## Al3PAs2 (space group I-4m2), +2.25% uniaxial strain along [100], other dimensions held
DFT (LDA) results
strain-induced change in total energy: 4.744 meV per atom
uniaxial stress (tension positive): 3.142 GPa

## Zn3CdS2SeTe (space group Cm), +1.5% biaxial strain in the (001) plane, other dimensions held
DFT (PBEsol) results
strain-induced change in total energy: 4.045 meV per atom
average in-plane stress (tensile positive): 1.996 GPa

## MgPb (space group Pmma), -1.5% biaxial strain in the (001) plane
EAM (force field) results
remark: doubtful: it relaxed to a cell whose proportions differ from the given one's by over 8%
strain-induced change in total energy: 2.194 meV per atom
average in-plane stress (tensile positive): -0.935 GPa

## LaZn2Pt3 (space group Cmmm), +0.8% uniaxial strain along [010]
DFT (PBE) results
strain-induced change in total energy: 0.348 meV per atom
uniaxial stress (tension positive): 0.703 GPa

## Ga2AlAs3 (space group P3m1), -0.75% biaxial strain in the (0001) plane
PET-OMat-S (machine-learned potential) results
strain-induced change in total energy: 1.224 meV per atom
average in-plane stress (tensile positive): -1.115 GPa

## alpha-quartz silica, -1% biaxial strain in the (0001) plane
non-SCC DFTB (tight binding) results
strain-induced change in total energy: 0.614 meV per atom
average in-plane stress (tensile positive): -0.805 GPa

## In3PSb2 (space group Imm2), -1.5% uniaxial strain along [100]
DFT (PBEsol) results
strain-induced change in total energy: 1.457 meV per atom
uniaxial stress (tension positive): -0.994 GPa

## W2MoO9 (space group Cmmm), +1.5% uniaxial strain along [001]
SevenNet-0 (machine-learned potential) results
strain-induced change in total energy: 5.392 meV per atom
uniaxial stress (tension positive): 7.869 GPa